First-principles data

Formula	System	Functional	Remark	Quadrupole coupling C_Q of ¹⁷O [MHz]
amorphous InGaZnO4 (cooled at 270 K/ps)	O atom (bonded to 2 In and 2 Zn; 3.39 Å from the defect) at interstitial H (charge +1; as a hydroxyl; nearest metals In at 2.5 Å, Zn at 2.5 Å, Zn at 2.7 Å, Zn at 2.7 Å and In at 2.7 Å)	HSE06 on r²SCAN geometries	such values missed their lab check; a learned potential made the glass	-2.40